At the rev-vdW-DF2 on r2SCAN+rVV10 geometries level, the reaction P-O + CH3OH → P-OCH3 + H-O of one molecule with one P-O bond in BPSG with an atomic ratio B:P:Si = 3:2:14 (modeled as Si$_{28}$B$_{6}$P$_{4}$O$_{75}$) (for one 1.58 Å P–O bond chosen for a low-energy transition state, attacked P bonded to 4 O, leaving O bonded to 1 P and 1 Si with a bond angle of 137°) (remark: the same calculation in r2SCAN+rVV10 missed its lab check on reaction energies; the glass is a bond-switching model) shows an energy change on reaction, starting from the free gas and the gas-free glass (negative when favoured) of -0.51 eV. According to PBEsol on rescaled r2SCAN geometries, a free-standing 1.83 nm thick (112) film of diplatinum silicide (Pt$_{2}$Si) [No. 139] (thickness of 9 atomic planes) (remark: this method missed its lab check on elements' work functions) has a work function of 5.30 eV. According to DD-PBE0 on HSE06 geometries, a substitutional Cr impurity at the Mg site (CrMg) in periclase (magnesia) (charge 0, spin 2, about D4h symmetry, nucleus: Mg with 6 O at 2.05 to 2.11 Å, 4.23 Å from the atom with the most spin, mean of 4 alike) has a ²⁵Mg quadrupolar coupling constant C$_{Q}$ of -3.11 MHz and an integrated spin magnetization in the atom's Voronoi volume of 0.003 electrons. According to ωB97X-D3(BJ), the transition state of the gas-phase reaction HfCp2Cl2 + cyclo[CH2SiH2CH2SiH2] → Hf(CH2SiH2CH2SiH2(cyclo[CHCHCHCHCH]))CpCl2 (singlet path; second reactant: a molecular model of a carbosilane ring of two Si; surface modeled: a low-k organosilicate) (remark: another of the model's groups binds in the highest saddle, which may lie too low) has an unsigned imaginary frequency ν$_{i}$ of 162 1/cm, a hafnium–hydrogen interatomic distance (shorter additional reactant–reactant bond) of 2.11 Å, a Mayer BO (Hf-H, shorter additional reactant–reactant bond) of 0.23, a length of the longer additional bond between the reactants (Hf-H) of 2.37 Å, a MBO(Hf–H) for the longer additional inter-reactant bond of 0.13 and a Hf–Si bond length (additional bond between the reactants) of 2.91 Å.